DFT results

Compound & Space group & Case & Functional & Remark & Result \\
\hline
amorphous indium gallium oxide with an atomic In:Ga ratio of 1:5 & - & O atom (bonded to 3 Ga; 3.29 Å from the defect) at an O vacancy (charge +2; the missing O was bonded to 3 Ga; nearest metals Ga at 1.9 Å, Ga at 2.2 Å, Ga at 2.8 Å, Ga at 3.0 Å and Ga at 3.3 Å) & DFT (r2SCAN) & such values missed their lab check; a learned potential made the glass; includes a lasting rearrangement of the glass & quadrupole coupling C_Q of ¹⁷O 5.73 MHz; field-gradient asymmetry η 0.39 \\
isolated Ti adatom on strained Al(111) (in-plane ε$_{xx}$ = ε$_{yy}$ = −1.5%) & - & - & transition-state theory on r2SCAN+rVV10 & not checked against measurements & rate per path of hopping in the easiest direction (25 °C) 1.5e+10 s⁻¹; rate per path of hopping in the easiest direction (100 °C) 4.2e+10 s⁻¹ \\
rutile (titanium dioxide) & - & Ta$_{Ti}$, charge 0, spin 1/2, about C2v symmetry, nucleus: Ti with 6 O at 1.93 to 2.00 Å, 3.56 Å from the atom with the most spin, mean of 2 alike & DD-PBE0 on HSE06 geometries & not checked against measurements; the defect's images may have set the spin's place & quadrupole coupling eQVzz/h of ⁴⁷Ti -13.7 MHz \\
CH$_{3}$CH(CH$_{3}$)NCHCHNC(CH$_{2}$)CH$_{3}$* dissociation to CH$_{3}$CH(CH$_{3}$)NCH* and CH$_{3}$C(CH$_{2}$)NCH* on the mixed Ni/Si termination of NiSi(010) (b < a < c setting) & - & - & RPBE//rev-vdW-DF2 & the saddle has no imaginary mode on a rigid slab; may include a sideways shift of the top layer, which this method favours & activation barrier from the adsorbed reactant 1.64 eV; energy of the transition state relative to the gas-phase reactant -0.45 eV \\
zirconium disilicide & Cmcm, No. 63 & He diffusing interstitially, along [001], the fastest diffusion direction & PBEsol + harmonic transition-state theory on rescaled r2SCAN geometries and vibrations & not checked against measurements; most of the impurity would be trapped at vacancies, so a measured diffusivity would be lower; reaching this path from the most stable site may cost more & log10 of the diffusivity in m²/s (100 °C) -23.1; log10 of the diffusivity in m²/s (400 °C) -15.6; log10 of the diffusivity in m²/s (800 °C) -11.9; activation energy of diffusion (Arrhenius slope at 400 °C) 1.27 eV; log10 of the diffusion prefactor D0 in m²/s (400 °C) -6.0 \\
silicon & - & Pt$_{Si}$–Sn$_{Si}$, charge +1, spin 1/2, about Cs symmetry, nucleus: Si with 4 Si at 2.35 to 2.36 Å, 3.77 Å from the atom with the most spin & r2SCAN on HSE06 geometries & the isotropic part lacks core polarization & isotropic ²⁹Si hyperfine coupling a -12.0 MHz; axial ²⁹Si hyperfine coupling b (A∥ = a + 2b) -2.81 MHz \\
free-standing (011) slab of polar orthorhombic (Pca21) Hf$_{0.5}$Zr$_{0.5}$O$_{2}$ with 8 cation layers & - & polarization along c, alternating Hf/Zr cation planes, biaxially strained by -1.5%, bare surfaces & r2SCAN+rVV10 & this method missed its lab check; it may have no barrier to the lower form; only metastable & change from the bulk in the spacing between cation layers 1 and 2 (counted from the polarization's positive face) -23.2 %; change from the bulk in the spacing between cation layers 2 and 3 (counted from the polarization's positive face) 11.8 %; change from the bulk in the spacing between cation layers 3 and 4 (counted from the polarization's positive face) -3.3 %; change from the bulk in the spacing between cation layers 4 and 5 (counted from the polarization's positive face) 13.6 %; change from the bulk in the spacing between cation layers 5 and 6 (counted from the polarization's positive face) -16.0 %; change from the bulk in the spacing between cation layers 6 and 7 (counted from the polarization's positive face) 13.6 % \\
cristobalite-like germanium diselenide & I$\bar{4}$2d, No. 122 & Co$_{Ge}$, μ$_{i}$ = μ$_{i}$(pure element) for every species & r2SCAN+rVV10 with HSE06 band edges & not checked against measurements & formation energy with Fermi level in mid gap 0.98 eV; most stable charge with Fermi level in mid gap -1 e \\
reaction Rh(C2H4)2(acac)(g) + 13/2 H2(g) → Rh(s) + 2 CO(g) + 7 CH4(g) & - & acac: acetylacetonate & r2SCAN+rVV10//rev-vdW-DF2 & this method missed its lab check, putting depositions too far uphill & electronic reaction energy -5.00 eV; reaction free energy with each gas at 1 bar (200 °C) -5.86 eV; reaction free energy with each gas at 1 bar (300 °C) -6.18 eV; reaction free energy with each gas at 1 bar (400 °C) -6.46 eV \\
gallium arsenide & - & N$_{As}$–S$_{As}$, charge 0, spin 1/2, about Cs symmetry, nucleus: Ga with 1 S at 2.42 Å and 3 As at 2.44 to 2.45 Å, 4.46 Å from the atom with the most spin & r2SCAN on HSE06 geometries & this charge is never the stable one; probably depends on the cell's size & net spin on the atom (in its Voronoi cell) 0.028 electrons \\
amorphous gallium zinc oxide with an atomic Ga:Zn ratio of 5:1 & - & O atom (bonded to 3 Ga; 3.91 Å from the defect) at interstitial H (charge -1; as H on metal; nearest metals Ga at 1.7 Å, Zn at 1.7 Å, Ga at 3.0 Å, Ga at 3.1 Å and Ga at 3.2 Å) & HSE06 on r2SCAN geometries & such values missed their lab check; a learned potential made the glass; usually not the lowest form at this charge; includes a lasting rearrangement of the glass & quadrupole coupling C_Q of ¹⁷O 4.83 MHz \\
GaN(10$\bar{1}$0):NH$_{2}$,H (one NH$_{2}$ per top Ga, one H per top N) + 2.0 HCl nm⁻² & - & in-plane supercell area: 0.99 nm2 & r2SCAN+rVV10 & - & shift of the vacuum level from the unmodified surface (against the potential deep in the slab) 1.00 eV \\
hydroxylated rutile SnO$_{2}$(110) (4.7 terminal OH nm⁻², 4.7 bridging OH nm⁻²) & - & reaction O-GaEt2* + H2O → O-GaEt(OH)* + C2H6 (co-reactant's ligand exchange; following O-H* + GaEt3 → O-GaEt2* + C2H6; the grafted Ga is bonded to one O and one OH of the surface), 1.29 nm² simulation cell & RPBE//r2SCAN+rVV10 & r2SCAN+rVV10 missed its lab check on barriers; sensitive to the slab's thickness & activation barrier (from the adsorbed state) 1.39 eV; transition-state energy (relative to the separated reactants) 1.08 eV; reverse barrier (from an intermediate) 2.27 eV \\
amorphous gallium zinc oxide with an atomic Ga:Zn ratio of 1:5 & - & Zn atom (bonded to 4 O; 2.37 Å from the defect) at an O vacancy holding two H (charge +2; as one H on metal and a hydroxyl; the missing O was bonded to 2 Ga and 1 Zn; nearest metals Ga at 1.7 Å, Zn at 2.0 Å, Ga at 2.9 Å, Zn at 3.0 Å and Ga at 3.3 Å) & HSE06 on r2SCAN geometries & such values missed their lab check; a learned potential made the glass & quadrupole coupling C_Q of ⁶⁷Zn -28.7 MHz \\
amorphous-phase GeS$_{2}$ & - & reaction Ge-S + H2 → Ge-H + H-S of one molecule with one Ge-S bond, for one 2.33 Å Ge–S bond chosen for its low-energy transition state, attacked Ge coordinated by 4 S, leaving S by 3 Ge, Ge–S–Ge angles 76° and 81° to that bond & r2SCAN+rVV10 & not checked against measurements; a learned potential made the glass & energy of the molecule beside the bond before it reacts (relative to the free gas and the empty glass) -0.05 eV \\
gaseous W(OSiH3)Cl4 & - & - & ωB97M-V//ωB97X-D3(BJ) & - & ground-state spin multiplicity 2 \\
clean Co(0001) & - & surface Co atom (bonded to H and 9 Co, and to Al of the adsorbate; level with the adsorbate-free surface's top heavy atom) beside the adsorbed product of the step AlHMe2 → AlMe2* + H*, areal coverage of 1.19 per square nanometer & PBEsol ΔSCF on r2SCAN+rVV10 geometries & its lab check passed, but had no case like this; the product may have lower forms; about the mean of a spin-split line & core-level Co 2p3/2 binding-energy shift (relative to the substrate's own line) -0.13 eV \\
amorphous In-Zn oxide (In:Zn = 1:2) & - & In atom (bonded to 4 O at 2.05 to 2.10 Å), defect-free, quenched sample 5 & HSE06 on r2SCAN geometries & such values missed their lab check, which had only other elements; a learned potential made the glass & quadrupole coupling C_Q of ¹¹⁵In -223 MHz \\
CHC(O)CCHCHC on Pt(111) & - & - & optB88-vdW//rev-vdW-DF2 & the same calculation in rev-vdW-DF2 missed its lab check & formation energy (against CH4(g), H2O(g) and H2(g)) 7.30 eV \\
c-indium oxide & - & Ag$_{In}$, at the In site with 6 O neighbors (average distance 2.18 Å), spin moment 1 μB in the +1 charge state and 0 μB in the 0 charge state, with the 0 charge state in a metastable structure & DFT (r2SCAN) & - & mass-weighted displacement ΔQ between the charge states (+1/0) 2.18 amu^½ Å; largest displacement of an atom between the charge states (+1/0) 0.25 Å \\
a-HfO$_{2}$-coated a-InGaZnO$_{4}$ & - & Ga atom (bonded to 4 O at 1.82 to 1.91 Å; 3.2 Å from the defect's centre; 4.0 Å into the amorphous InGaZnO4 from the interface) at an O vacancy (charge 0; 2.4 Å into the amorphous InGaZnO4 from the interface) in a stack & PBEsol ΔSCF on HSE06 geometries & atoms' shifts narrowly missed their lab check; one small model of the interface; includes a wider rearrangement of the stack; atoms move off their sites & core-level Ga 2p binding-energy shift (relative to the mean line inside the amorphous InGaZnO4 without the defect) 0.18 eV; initial-state part of the Ga 2p shift (relative to the mean line inside the amorphous InGaZnO4 without the defect) 0.18 eV; final-state (screening) part of the Ga 2p shift (relative to the mean line inside the amorphous InGaZnO4 without the defect) 0.00 eV \\
LaF3(0001) & - & ligand transfer F* + SOCl2 → Cl* + SOFCl, which hands Cl to a top La atom (originally bonded to 9 F), 1.33 nm² cell & transition-state theory on HSE06-D3(BJ)//r2SCAN+rVV10 & r2SCAN+rVV10 missed its lab check on barriers; a lower path may exist & log10 of the rate of crossing the barrier in s⁻¹ (from the gas at 1 Torr, per free site, 150 °C) -11.2; log10 of the rate of crossing the barrier in s⁻¹ (from the gas at 1 Torr, per free site, 250 °C) -8.8; log10 of the rate of crossing the barrier in s⁻¹ (from the gas at 1 Torr, per free site, 350 °C) -7.2; log10 of the rate constant of crossing the barrier in s⁻¹ (from the adsorbed state, 150 °C) -7.7; log10 of the rate constant of crossing the barrier in s⁻¹ (from the adsorbed state, 250 °C) -3.8; log10 of the rate constant of crossing the barrier in s⁻¹ (from the adsorbed state, 350 °C) -1.1 \\
clean Ir(111) & - & F atom (bonded to Ta; 4.4 Å above the adsorbate-free surface's top heavy atom) of intact adsorbed TaF5, areal coverage of 0.98 per square nanometer & PBEsol ΔSCF on r2SCAN+rVV10 geometries & its lab check passed, but had no case like this; a charge-transfer final state, so the main line may lie higher & core-level F 1s binding energy (from the Fermi level, calibrated to one measured line) 684.17 eV \\
α-cristobalite SiO2(101) with 4.9 single silanols per nm² & - & O atom (in C5HCuF6O2; bonded to C and Cu; one of 2 alike) of the adsorbed product of the step O-H* + Cu(hfac)2 → O-Cu(hfac)* + Hhfac, coverage 0.61 per nm² & HSE06 ΔSCF on r2SCAN+rVV10 geometries & not checked against measurements; the product may have lower forms & core-level O 1s binding-energy shift (relative to O bonded to 2 H in gaseous H2O) -1.08 eV \\
amorphous mixed oxide of indium, gallium and zinc in the atomic proportions 3:2:1 & - & In atom (bonded to 6 O at 2.10 to 2.34 Å), non-defective cell, melt-quench realization 8 & DFT (r2SCAN) & such values missed their lab check, which had only other elements; a learned potential made the glass & quadrupole coupling C_Q of ¹¹⁵In 180 MHz; field-gradient asymmetry η 0.84 \\
SrRuO$_{3}$/t-PbTiO$_{3}$ (P4mm)/SrRuO$_{3}$ (001) junction with RuO$_{2}$-terminated electrodes at zero bias (short circuit) & - & 17 cation monolayers, PbO terminal planes, cubic perovskite SrRuO$_{3}$ electrodes strained in-plane to the film, atomically sharp single-domain model, top-interface terminal cations all replaced by Ca, polarization directed toward the top interface & r2SCAN+rVV10 & not checked against measurements; a band edge is near the Fermi level in r2SCAN+rVV10, so carriers may spill into the film & out-of-plane zero-field polarization of the structure in the film's middle 63.1 μC/cm² \\
the aqueous oxidation of the Si-Si bond of Si(SiH3)F2-SiH3 (a cluster model of silicon) by HO2⁻ & - & 4 further explicit waters, etchant at 1 mol/L, multistep oxidation & PBE0-D3(BJ)/SMD//B3LYP-D4 & this method missed its lab check; a deeper minimum may come first, from which it would be higher & Gibbs energy barrier at 25 °C (largest rise from the reactants or any minimum reached first) 24.5 kJ/mol; log10 of the Eyring rate per bond in s⁻¹ (25 °C, 1 mol/L of etchant) 8.5 \\
InGaZnO$_{4}$ with an amorphous structure & - & Zn atom (bonded to 5 O; 3.21 Å from the defect) at an O vacancy holding one H (charge -1; as H on metal; the missing O was bonded to 1 In, 2 Ga and 1 Zn; nearest metals Ga at 1.5 Å, Zn at 1.7 Å, In at 2.4 Å, Ga at 2.5 Å and Ga at 2.9 Å) & DFT (r2SCAN) & such values missed their lab check; a learned potential made the glass; it may ionize in a larger cell; metals trap two of the electrons, and in HSE06 such forms are almost never as stable as charge +1 & quadrupole coupling C_Q of ⁶⁷Zn 16.5 MHz; field-gradient asymmetry η 0.82 \\
polar orthorhombic (Pca21) Hf0.75Zr0.25O2 with Ga on 6.25% of the cation sites and compensating vacancies on 1.56% of the O sites & - & stress-free, one quasi-random Hf23Zr7Ga2O63 cell, uniform polarization reversal through the tetragonal structure & HSE06 on r2SCAN+rVV10 geometries & the tetragonal structure is distorted & calculated band gap (at the transition state) 5.31 eV \\
ordered Mg$_{0.75}$Cd$_{0.25}$Te & P$\bar{4}$3m, No. 215 & W$_{Cd}$, atomically ordered alloy & r2SCAN+rVV10 & the spin is unsure & unpaired electrons (charge +2) 2; unpaired electrons (charge +1) 3; unpaired electrons (charge -1) 5; local moment on the W atom (charge +2, in its PAW sphere) 1.65 μB; local moment on the W atom (charge +1, in its PAW sphere) 2.41 μB; local moment on the W atom (charge -1, in its PAW sphere) 3.51 μB \\
reaction AlH3(N(CH3)3)* → AlH2(N(CH3)3)* + H* on Al/Ni-terminated NiAl(110) precovered with 3.7 (Cp) per nm² & - & periodic surface cell of 1.64 square nanometres & rev-vdW-DF2 & the layer rearranges into a higher form than its reference, and a lower one may exist & Al-H distance in the transition state (breaking bond) 2.55 Å; magnitude of the transition state's imaginary frequency (rigid slab) 309 cm-1; net Bader charge on the adsorbate in the transition state 0.36 e; zero-point correction to the forward barrier -0.05 eV \\
diamond (carbon) & - & Be$_{C}$–Sn$_{C}$, charge -1, spin 1/2, about C3v symmetry, nucleus: C with 4 C at 1.54 Å, 3.95 Å from the atom with the most spin & DD-PBE0 on HSE06 geometries & - & isotropic ¹³C hyperfine coupling a 13.8 MHz; axial ¹³C hyperfine coupling b (A∥ = a + 2b) 0.20 MHz; net spin on the atom (in its Voronoi cell) 0.003 electrons \\